DFT results

According to DFT (r2SCAN), tetragonal GdAlSi [I4<sub>1</sub>md] has a bulk modulus of 90 GPa. According to DFT (r2SCAN), monoclinic BeSiO<sub>3</sub> [Cc] (spin-restricted) has a bulk modulus of 88 GPa. According to DFT (r2SCAN), tetragonal Mo<sub>4</sub>NiSiB<sub>2</sub> [I4/mcm] has a bulk modulus of 278 GPa. According to DFT (r2SCAN), monoclinic Cd<sub>3</sub>(AsO<sub>4</sub>)<sub>2</sub> (cadmium arsenate) [C2/m] has a bulk modulus of 76 GPa. According to DFT (r2SCAN), cubic La<sub>3</sub>AlI<sub>3</sub> [Pm-3m] has a bulk modulus of 40 GPa. According to DFT (r2SCAN), orthorhombic ReFeB [Pnma] has a bulk modulus of 290 GPa. At the DFT (r2SCAN) level, MoZnB [Cmcm] shows a bulk modulus of 188 GPa. According to DFT (r2SCAN), tetragonal LaIr<sub>2</sub>Si<sub>2</sub> [I4/mmm] has a bulk modulus of 156 GPa. At the DFT (r2SCAN) level, tetragonal Ru2NdP2 [I4/mmm] shows a bulk modulus of 96 GPa. According to DFT (r2SCAN), hexagonal Ti<sub>3</sub>Re<sub>3</sub>Ge<sub>2</sub>Si [P-62m] has a bulk modulus of 228 GPa. According to r²SCAN+U, PbMnO(BO3) [Pnma] has a bulk modulus of 65 GPa. At the DFT (r2SCAN) level, trigonal BaMg<sub>2</sub>In<sub>2</sub>N<sub>4</sub> [P-3m1] shows a bulk modulus of 112 GPa.